Computed values

[HSE06] interstitial H near the interface of Al2O3 on Al0.25Ga0.75N(0001), 1.4 Å into the amorphous Al2O3 from interface 1, the Ga face, (0001), of Al0.25Ga0.75N against Al2O3, bonded to 1 H at charge +1, bonded to 1 Al + 1 Ga at charge -1 (remark: one site in one model; a metastable level; the defect moves or rebonds away from this site; its depth differs with its charge; this method missed its lab check): transition level above valence band of Al0.25Ga0.75N (0/-1) = 2.65 eV, transition level below conduction band of Al0.25Ga0.75N (0/-1) = 1.07 eV, transition level above valence band of amorphous Al2O3 (0/-1) = 2.99 eV, transition level below conduction band of amorphous Al2O3 (0/-1) = 2.45 eV
[TASK] Ga dangling bond (backed by three N) with added H near the interface of SiO2 on the polar faces of Al0.25Ga0.75N, 0.5 Å into the Al0.25Ga0.75N from interface 1, the metal face, (0001), of Al0.25Ga0.75N against SiO2 (remark: one site in one model; one charge is only metastable; a lower structure may be missing; a nearby site is lower; a lower state of another sort isn't counted; the same calculation in HSE06 missed its lab check): transition level above valence band of Al0.25Ga0.75N (+1/0) = -0.10 eV
[TASK] N vacancy near the interface of Si3N4 on the polar faces of Al0.25Ga0.75N, 0.8 Å into the Al0.25Ga0.75N from interface 2, the N face, (000-1), of Al0.25Ga0.75N against Si3N4, at a site bonded to 3 Ga + 1 Si (remark: one site in one model; one charge is only metastable; not converged with the cell's size; the same calculation in HSE06 missed its lab check): transition level above valence band of Al0.25Ga0.75N (-2/-3) = 4.14 eV